Computed values

When the nearest metal to an H on metal at an O vacancy holding one H (charge -1; with two electrons trapped on metals) in a-In–Ga–Zn–O with cation ratio In:Ga:Zn = 3:1:2 is calculated with r²SCAN (remark: such values missed their lab check, which had only other elements; a learned potential made the glass; most sites may ionize in a larger cell; some sites aren't minima in HSE06; some sites include a lasting rearrangement of the glass; most sites are probably less stable than at charge +1), the mean absolute ¹¹⁵In NQCC (C_Q) for 7 sites occupied by In is 235 MHz, the smallest absolute ¹¹⁵In quadrupole coupling constant C_Q among 7 sites where the atom is In is 132 MHz, the largest ¹¹⁵In NMR quadrupolar coupling magnitude C_Q among 7 sites where the atom in question is indium is 353 MHz, the standard deviation (1σ) of the magnitude of the ¹¹⁵In quadrupolar coupling constant C_Q over 7 In sites is 80 MHz, the size of the quadrupole coupling C_Q of ¹¹⁵In, mean over the 4 sites where it's bonded to 4 O and 1 H is 230 MHz and the size of the quadrupole coupling C_Q of ¹¹⁵In, mean over the 3 sites where it's bonded to 5 O and 1 H is 242 MHz.

We ran CCSD(T)//ωB97X-D3(BJ) on the gas-phase reaction Ga(C$_2$H$_5$)$_2$I + HI → Ga(C$_2$H$_5$)I$_2$ + C$_2$H$_6$ and found that its enthalpy of reaction at 298 K is -138.2 kJ mol⁻¹.